DFT results

Formula & Space group & System & Method & Remark & Result \\
\hline
amorphous SiO$_{2}$ with 4.1 OH/nm² & - & (cyclopentadienyl)tris(dimethylamido)hafnium adsorbed on a full inhibitor layer of trimethoxy(phenyl)silane (bound by SiPh(OMe)3 + H* → SiC8H11O2* + CH4O; 2.1 per nm²), 1.45 nm² cell & transition-state theory on HSE06-D3(BJ)//r2SCAN+rVV10 & not checked against measurements; one patch of a glass that a learned potential made; the slab has a lower form; with estimated vibrations & activation energy for molecular desorption from the Arrhenius equation at 250 °C 0.69 eV; log10 of the molecular desorption rate constant in s⁻¹ at 150 °C 10.8; log10 of the molecular desorption rate constant in s⁻¹ at 250 °C 12.4 \\
Si(110), with one H on each top Si atom & - & etch step (*Si)(*SiH)2SiH + H2O(g) + H2O(g) → (*Si)(*SiH)2Si(OH) + H2(g) + H2O(g) (H2O replacing H, with a second H2O as the proton's relay), 1.25 nm² cell & rev-vdW-DF2//r2SCAN+rVV10 & not checked against measurements & E(slab with both reactants co-adsorbed) − E(slab) − ΣE(isolated molecules) -0.49 eV; reaction energy from separated reactants to separated products -0.61 eV; energy of the adsorbed products relative to the separated reactants -0.91 eV; energy change on desorption of both gaseous product molecules 0.30 eV \\
HfCp2Me2 adsorbed on hydroxylated α-Al2O3(0001), with 15.3 bridging OH per nm² & - & coverage 0.73 per nm², intact & r2SCAN+rVV10 & - & nearest nonbonded approach of adsorbate H to surface H 1.92 Å; largest change in hafnium-carbon bond length on adsorption 0.038 Å \\
bare Cu(111) & - & reaction RuO4 → RuO3* + O* at a full inhibitor layer of benzenethiol (bound by PhSH → C6H5S* + ½ H2; 5.4 per nm²), less one molecule per cell,, 1.48 nm² cell, gas at 10 Pa & transition-state theory on rev-vdW-DF2//r2SCAN+rVV10 & not checked against measurements; from a constrained structure, not a true saddle; the adsorbed precursor is ionized, so this holds only at about one per cell; the inhibitors move aside, over an unknown barrier; the top may be a constrained point on the way into the layer; with estimated vibrations & log10 of the surface reaction rate constant relative to the adsorbed state, k in s⁻¹, T = 250 °C 1.5 \\
one Ne atom on free-standing monolayer h-BN with a divacancy & - & - & RPBE-D3(0) on r2SCAN+rVV10 geometries & r2SCAN+rVV10 missed its lab check on the few such cases measured; bonds of the sheet break open; partly strain, at r2SCAN+rVV10's lattice constant & ΔE$_{TS}$ for permeation (vs. free gas) 3.41 eV; energy difference between the permeation transition state and the physisorbed state 3.44 eV; energy barrier from the in-pore well to the highest point of the permeation path 3.44 eV \\
bare Ru(0001) & - & C atom (in C5H7CuO2; bonded to H and 2 C, and to Ru of the surface) of the adsorbed product of the step Cu(acac)2 → Cu(acac)* + acac*, coverage 0.99 per nm² & PBEsol ΔSCF on r2SCAN+rVV10 geometries & not checked against measurements; the product may have lower forms & C 1s CLS relative to C coordinated to 4 H in an isolated CH$_{4}$ molecule, with the pre-adsorption surface work function added -1.52 eV \\
Nb_Si defect in the topmost plane of the Si-terminated (111) surface of CoSi$_{2}$ & - & Nb relaxes off the site & RPBE on rescaled rev-vdW-DF2 geometries & the same calculation in rev-vdW-DF2 missed its lab check on pure metals; the thin clean slab is slightly more stable with its upper planes slid & energy to replace one silicon atom with niobium using the elemental solids as reservoirs 0.57 eV; energy of the impurity at this site relative to the same kind of site 6.1 Å deep (negative means more stable here) 0.15 eV \\
amorphous mixed oxide of indium, gallium and zinc in the atomic proportions 4:1:1 & - & In atom (neighbours O at 2.14, 2.18, 2.19, 2.22, 2.24 and 2.38 Å; nearest metal Zn at 3.00 Å; 4.98 Å from the defect) at an O vacancy (charge +1; the missing O was bonded to 2 In and 1 Ga; nearest metals In at 1.5 Å, Ga at 2.6 Å, In at 2.7 Å, Zn at 3.2 Å and In at 4.7 Å) & DFT (r2SCAN) & not checked against measurements; a learned potential made the glass; this method's Ga and In couplings were 30 to 70% too small in two measured radicals; the isotropic part lacks core polarization; this form is never the stable one in HSE06 & isotropic hyperfine interaction with the indium-115 nucleus 62.4 MHz; ¹¹⁵In A-tensor principal value (smallest by absolute value) 59.9 MHz; A$_{mid}$(¹¹⁵In) (hyperfine principal value of intermediate magnitude) 60.3 MHz; largest-magnitude principal value of the ¹¹⁵In hyperfine tensor 67.2 MHz \\
α-gallium(III) nitride & - & B dopant on a Ga site adjacent to a N interstitial, charge +2, spin 1/2, about Cs symmetry & PBEsol on HSE06 geometries & - & total boron spin population 0.00 electrons; total gallium spin population 0.12 electrons; total nitrogen spin population 0.89 electrons \\
clean W(100) & - & one impact of a neutral 25 eV He atom, incident along the normal, on a line that passes 1.46 Å from W at the top and 1.59 Å from W at the top, slab at 0 K & RPBE on r2SCAN geometries & not checked against measurements; one trajectory, not a mean; too near zero to tell its sign & residual energy change ΔE (relaxed slab and departed species at rest minus unperturbed slab and free projectile) 0.01 eV \\
O vacancy near the amorphous Al$_{2}$O$_{3}$/amorphous In$_{3}$GaZn$_{2}$O$_{8}$ interface & - & 5.2 Å into the amorphous In3GaZn2O8 from interface 2, at a site bonded to 2 In + 2 Zn & hybrid DFT (HSE06) & one site in one model; one charge is only metastable; the glass itself may hold the carrier; a lower structure may be missing; this method missed its lab check & thermodynamic transition level ε(+2/0) relative to the valence band maximum of amorphous Al$_{2}$O$_{3}$ 2.84 eV; energy from the +2/0 transition level up to the amorphous Al$_{2}$O$_{3}$ CBM 2.59 eV \\
gas-phase dissociative electron attachment e⁻ + SbCl2(NHMe) → SbCl(NHMe) + Cl⁻ & - & - & r2SCAN-D4//ωB97X-D3(BJ) & not checked against measurements & minimum energy thermochemically required for the reaction at 0 K -0.06 eV \\
Si_2O≡Si dangling bond near the Si(001)/Al$_{2}$O$_{3}$ interface & - & 0.6 Å into the Si from interface 1, the upper (001) face of Si against Al2O3 & HISS & one site in one model; the same calculation in HSE06 failed its lab check & Fermi energy relative to the Si VBM at which charge states +1 and 0 are equally stable 0.67 eV; Fermi energy relative to the Si VBM at which charge states 0 and -1 are equally stable 1.29 eV \\
otherwise H-covered 4H-SiC(0001) & - & reaction SiH3* → SiH3(g) (desorption of a radical) at a surface Si atom, a neighbouring Si bears H, 0.98 nm² cell & HSE06-D3(BJ)//r2SCAN+rVV10 & not checked against measurements & energy of desorption 3.39 eV \\
amorphous mixed oxide of indium, gallium and zinc in the atomic proportions 1:3:6 & - & O atom (bonded to 1 In, 1 Ga and 2 Zn; 3.00 Å from the defect) at an O vacancy (charge 0; the missing O was bonded to 1 In, 2 Ga and 1 Zn; nearest metals Ga at 1.6 Å, Ga at 1.7 Å, Zn at 1.8 Å, In at 2.8 Å and Ga at 3.2 Å) & LAK on r2SCAN geometries & such values missed their lab check; a learned potential made the glass & C_Q (e²qQ/h) of ¹⁷O 1.44 MHz \\
ScGe (scandium monogermanide) & Cmcm & (001) top surface, current along [100], single crystal with fully diffuse surfaces & r2SCAN + a Boltzmann size-effect model & not checked against measurements; its bulk resistivity comes from a calculation that missed its lab check & electrical resistivity as a 5 nm thin film at 295 K 162 μΩ-cm; electrical resistivity as a 10 nm thin film at 295 K 111 μΩ-cm; electrical resistivity as a 20 nm thin film at 295 K 85.0 μΩ-cm \\
wurtzite Al0.67Sc0.33N with Ca on 8.33% of the cation sites and Hf on 8.33% of the cation sites & - & stress-free, one quasi-random Al24Sc16Hf4Ca4N48 cell, single domain & r2SCAN+rVV10 & this method missed its lab check; uncertain, as one strain is very soft; functionals disagree widely & piezoelectric strain coefficient d$_{33}$ 57.0 pm/V \\
gaseous PCl2(NHtBu) & - & name: (tert-butylamino)dichlorophosphine & ωB97X-D3(BJ) & - & length of the shortest bond between central P and ligand Cl 2.055 Å; largest P–Cl separation between centre and ligand 2.102 Å; phosphorus–nitrogen distance 1.657 Å; chlorine–phosphorus–chlorine angle 98 °; narrowest Cl–P–N angle 97 °; largest ∠Cl–P–N 105 ° \\
amorphous HfO$_{2}$ with 6.7 OH/nm² & - & tetrakis(dimethylamido)hafnium adsorbed on a full inhibitor layer of trimethoxy(phenyl)silane (bound by SiPh(OMe)3 + H* → SiC8H11O2* + CH4O; 2.5 per nm²), 1.19 nm² cell, gas at 10 Pa & transition-state theory on optB88-vdW//r2SCAN+rVV10 & not checked against measurements; one patch of a glass that a learned potential made; with estimated vibrations & lg θ$_{eq}$ for molecular adsorption at 250 °C, with no reactions considered -5.5 \\
(0001) surface of β-Si$_{3}$N$_{4}$ terminated by NH$_{2}$ (6.0 nm⁻²) and NH (6.0 nm⁻²) & - & etch step (*N)2SiF2 + COF2(g) → (*N)SiF3 + *N(COF) (COF2 breaking the Si-N back bond; once the site has reacted with 1 HF; the site also has a dative bond to *NH2), 1.50 nm² cell & transition-state theory on rev-vdW-DF2//r2SCAN+rVV10 & r2SCAN+rVV10 missed its lab check on barriers & log10 of the elementary-step rate per free surface site in s⁻¹ from the gas at p = 1 Torr and T = 25 °C -12.8; log10 of the elementary-step rate per free surface site in s⁻¹ from the gas at p = 1 Torr and T = 250 °C -7.4; log10 of the elementary-step rate per free surface site in s⁻¹ from the gas at p = 1 Torr and T = 600 °C -4.2; log10 of the rate constant in s⁻¹ for reaction from the adsorbed state at 25 °C -7.7; log10 of the rate constant in s⁻¹ for reaction from the adsorbed state at 250 °C 0.2; log10 of the rate constant in s⁻¹ for reaction from the adsorbed state at 600 °C 4.5 \\
antipolar orthorhombic (Pbca) Hf0.5Zr0.5O2 with Al on 6.25% of the cation sites and compensating vacancies on 1.56% of the O sites & - & clamped to the polar phase's (111) plane at -2% biaxial strain, in its own lowest orientation, one quasi-random Hf15Zr15Al2O63 cell & DFT (r2SCAN) & not checked against measurements & shortest pseudocubic lattice parameter 4.969 Å; length of the middle pseudocubic axis 5.036 Å; pseudocubic long-axis length 5.193 Å \\
interstitial chlorine in amorphous InGaZnO$_{4}$ quenched at 3 K/ps & - & mean over sites, Fermi level at the conduction band minimum, against ½Cl2 & HSE06 (relaxed in HSE06) & a learned potential made the glass; not checked against measurements & formation energy of the defect in the -1 charge state -0.54 eV \\
clean Mo(110) & - & inhibitor layer of aniline (bound by aniline → C6H6N* + ½ H2), 1.54 nm² cell & rev-vdW-DF2//r2SCAN+rVV10 & r2SCAN+rVV10 missed its lab check on layers' densities and losses; its electronic state is in doubt & differential reaction energy per molecule between coverages of 2.6 and 3.3 nm⁻² 0.22 eV \\
wurtzite GaN with 16.7% B on the cation sublattice & - & (0001) film at -3% biaxial strain, one quasi-random Ga40B8N48 cell & r2SCAN+rVV10 & not checked against measurements & static relative permittivity ε$_{r}$ normal to c at constant strain 9.03; static dielectric constant along c at fixed strain 11.32 \\